## a free-standing (010) film of 6 cation layers cut from polar orthorhombic (Pca21) Hf0.5Zr0.5O2, polar axis c, Hf and Zr in alternate planes, with 2 NH3 taken up on each face per 27 Å² cell
PBEsol on r2SCAN+rVV10 geometries results
remark: not checked against measurements; sensitive to the arrangement of H
absolute electrostatic potential energy difference between the vacuum regions on either side of the slab: 0.00 eV

## freestanding HfO<sub>2</sub> membrane with (101) faces and 5 cation layers, derived from the tetragonal P42/nmc polymorph, indices for (a, b, c) = (3.6, 3.6, 5.2) Å, 1 NH<sub>3</sub>(ads) per 45 Å² on each side
LDA on r2SCAN+rVV10 geometries results
remark: not checked against measurements; it may have no barrier to the lower form; sensitive to the arrangement of H; only metastable
absolute electrostatic potential energy difference between the vacuum regions on either side of the slab: 0.00 eV